Simulation summary

HSE predicts that CsF<sub>4</sub>Fe (space group P4/nmm, no. 129) (remark: not the ground state; doubtful: it includes the strain energy of another functional's geometry) has a formation enthalpy of -2.79 eV per atom.
GGA-PBEsol predicts that As<sub>2</sub>CdCoMgO<sub>8</sub> (space group P1, no. 1) has a formation enthalpy of -1.44 eV per atom.